{"formula": "ZnAl2Se3S", "sg": "No. 8", "xc": "PET-OMat-S (machine-learned potential)", "S-wave velocity of the polycrystalline material [km s⁻¹]": 2.689, "ΘD (elastic) [K]": 309.4}
{"formula": "SrCaSn2TeS3", "sg": "No. 6", "xc": "PET-OMat-S (machine-learned potential)", "S-wave velocity of the polycrystalline material [km s⁻¹]": 2.024, "ΘD (elastic) [K]": 217.8}
{"formula": "MnPd5", "sg": "No. 189", "xc": "HISS", "remark": "not the ground state", "S-wave velocity of the polycrystalline material [km s⁻¹]": 2.030, "ΘD (elastic) [K]": 274.9}
{"formula": "Si2S3O", "sg": "No. 5", "xc": "GGA-PBEsol", "S-wave velocity of the polycrystalline material [km s⁻¹]": 3.203, "ΘD (elastic) [K]": 386.1}